DFT results

We ran r2SCAN on SnCdSSe (space group R3m) (on the lattice of SnGeSSe) and found that its calculated smallest direct gap is 1.006 eV.
We ran PBE on SiO<sub>2</sub> (space group Pna2<sub>1</sub>) (under biaxial strain of -1.5% in the (001) plane) and found that its energy relative to the unstrained cell is 1.245 meV/atom and its mean in-plane stress, positive in tension is -0.778 GPa.
When a 2D sheet of ordered In<sub>0.5</sub>Ga<sub>0.5</sub>S<sub>0.5</sub>Se<sub>0.5</sub> is calculated with HSE06@PBE, the ionization energy is 6.41 eV.
We ran PBE on NbNO (space group I4<sub>1</sub>md) and found that its lowest optical phonon at the zone centre (negative if imaginary) is 72.39 cm⁻¹, its mean electronic relative permittivity is 8.815 and its long-wavelength refractive index (mean over directions) is 2.969.